Simulation summary

[a mean-field microkinetic model on optB88-vdW//rev-vdW-DF2 (worse than guessing on published processes)] thermal ALD of ScSi on Sc/Si-terminated ScSi(010) (axes c < a < b) from ScCp2Cl, then Si3H8, doses: 10 Pa for 2 s then 100 Pa for 10 s, with 5 s purges (remark: this model missed its lab check; the model has no silicide that is richer in Si; the model has no sink for the precursor's carbon, so any that stays limits growth; no growth of ScSi, with solid SiC favoured; that may be false, as this functional puts deposition too far uphill; not yet steady): net areal density of Sc atoms added per cycle at 300 °C = 0.00 atoms/nm²